DFT results

DFT (r2SCAN) gives S at the asymmetric 35.4° grain boundary (1 -4 1)/(-11 -4 5) (Σ27) in L12 Al3Sc (lowest arrangement found, 1.88 solute atoms per nm²) (remark: the solute changed the boundary's structure; a lower structure may exist) a shortest sulfur-aluminum distance of 2.30 Å and an average volume of the Voronoi polyhedra around the S solute atoms of 18.7 Å3.